DFT results

r2SCAN+rVV10 shifted to the HSE06 gap gives C24H18CuN8O2 (P-1) a static index of refraction (electronic only) of 1.88, an ion-clamped dielectric constant of 3.55, a real part of the complex refractive index at 589 nm of 1.95, a long-wavelength Δn of 0.478, a birefringence Δn at 589 nm of 0.551 and a direct optical absorption onset E_onset at 1 μm⁻¹ of 3.26 eV.
r2SCAN gives Ca2Cu2Al (Immm) a plasma energy of 4.36 eV, a root-mean-square Fermi velocity of 6.21 ×10⁵ m/s, a figure of merit ρ_0λ of 17.4 ×10⁻¹⁶ Ω m², a lowest free-carrier plasma energy of 2.80 eV, a plasma frequency along the direction where it is highest of 5.63 eV and a ρ × λ (best axis) of 11.5 ×10⁻¹⁶ Ω m².
r2SCAN predicts that Ga₂La₈Pt (C2/m) (remark: metallic, and in good metals electrons carry most of the heat) has a bulk-to-shear modulus ratio of 2.74, a longitudinal sound velocity v_L of 2.91 km/s, a transverse elastic wave velocity v_t of 1.44 km/s, a mean sound speed of 1.62 km/s, a T_D of 154 K and a κ_ph,min of 0.33 W m⁻¹ K⁻¹.
r2SCAN gives B₂FeRuY (I4̄m2) a mean interband ε″ (800–2500 nm) of 31.
r2SCAN+rVV10 predicts that La₂PuRb₃Se₆ (C2/m) has a magnetic moment per atom of 0.42 μB per atom.
r2SCAN gives MnPd₉Zr₂ (P4/mmm) a 4d orbital population per Zr atom (occupied states) of 2.8, a centroid of the occupied Zr 4d PDOS (E_F = 0) of -3.12 eV, a 3d orbital population per Mn atom (occupied states) of 5.4, a centroid of the occupied Mn 3d PDOS (E_F = 0) of -2.98 eV, a 4d orbital population per Pd atom (occupied states) of 9.3 and a centroid of the occupied Pd 4d PDOS (E_F = 0) of -2.93 eV.
r2SCAN predicts that MnRh₂V (P4/mmm) has a magnetization of 0.55 T and a Fermi-level spin polarization of -7 %.
r2SCAN predicts that Bi₂Sc₆V (P6̄2m) has a plasma energy of 1.49 eV, a root-mean-square Fermi velocity of 1.83 ×10⁵ m/s, a figure of merit ρ_0λ of 44.5 ×10⁻¹⁶ Ω m², a lowest free-carrier plasma energy of 1.03 eV, a plasma frequency along the direction where it is highest of 2.12 eV and a ρ × λ (best axis) of 22.9 ×10⁻¹⁶ Ω m².